First-principles data

NbCo3Al2 in P4/mmm, tetragonal, at 20 GPa
functional: v2-sregTM
average DOS within approximately ±0.2 eV of the Fermi level: 0.440 states/eV per atom

layered LiMoO2 in R-3m, rhombohedral, at 6 GPa
functional: HSE12s
average DOS within approximately ±0.2 eV of the Fermi level: 0.183 states/eV per atom
mean carrier speed at the Fermi energy: 8.303 10⁵ m/s

HgAl2 in Fm-3m, cubic
functional: DFT (LDA)
average DOS within approximately ±0.2 eV of the Fermi level: 0.262 states/eV per atom
mean carrier speed at the Fermi energy: 10.38 10⁵ m/s

Ti3SSe5 in P3m1, trigonal, at 2 GPa
functional: DFT (LDA)
average DOS within approximately ±0.2 eV of the Fermi level: 0.332 states/eV per atom